Computed values

orthorhombic Mo2RhCu [Pmmm] by PET-MAD-S 1.6 (machine-learned potential) → shear modulus (Hill average) 75.65 GPa, Young's modulus (Hill average) 204.6 GPa, Poisson's ratio (Hill average) 0.352, longitudinal speed of sound in a polycrystal 5.597 km/s, transverse speed of sound in a polycrystal 2.672 km/s, elastic Debye temperature 370.9 K
Cs2K2ZnSb2 [R-3m] by LDA → bulk modulus 16 GPa
Cd5SSe4 [R3m] by PET-OMAD-S (machine-learned potential) (remark: without LO-TO splitting) → top optical phonon 272 cm⁻¹
orthorhombic SrScAgSe3 [Cmcm] by AM05 → calculated smallest direct gap 1.104 eV
ScAsSe3 [P21/m] by PBEsol → mean distance from As to its 6 nearest neighbours 2.711 Å
YNiHgGe2 [I-4m2], +1.5% biaxial strain in the (001) plane by r²SCAN (remark: without LO-TO splitting) → top optical phonon 272 cm⁻¹
orthorhombic Zr5Ru [Cmmm] by PBEsol (remark: without LO-TO splitting) → top optical phonon 210 cm⁻¹
trigonal AlBNP [P3m1], -1% uniaxial strain along [1-100] by r²SCAN → volume 11 Å³ per atom
cubic TiFeCoGa [F-43m] by HSEsol → lowest optical phonon at the zone centre (negative if imaginary) 257.3 cm⁻¹
hexagonal BaPdP [P63/mmc] by LDA → energy of formation -1.0 eV per atom
rhombohedral Bi2SbS [R-3m] by WC → density of states within about 0.2 eV of the Fermi level 0.504 states/eV per atom, mean Fermi velocity 9.813 10⁵ m/s
orthorhombic Nb4N3 [Cmmm] by r2SCAN+D3(BJ) → volume 12 Å³ per atom